DFT results

Compound	Symmetry	Method	Remark	Mixing energy relative to KAlS2 and KGaS2 in the C2/c structure [meV atom⁻¹]
AlGaK2S4	#5	HSE06	doubtful: it includes the strain energy of another functional's geometry	1.801